Computed values

[rev-vdW-DF2//r2SCAN+rVV10] F-covered α-cristobalite SiO2(101), 4.9 F per nm², ligand transfer F* + ZrCl4 → Cl* + ZrFCl3, which hands Cl to a top Si atom (originally bonded to 3 O and 1 F), 1.63 nm² slab cell (remark: r2SCAN+rVV10 missed its lab check on barriers; a higher saddle may lie on the way): energy barrier from the adsorbed state = 0.98 eV, transition-state energy relative to the separated reactants = 0.65 eV, backward barrier from the adsorbed product state = 0.73 eV, effective barrier including desorption, defined as the largest rise from any state to a later state = 0.98 eV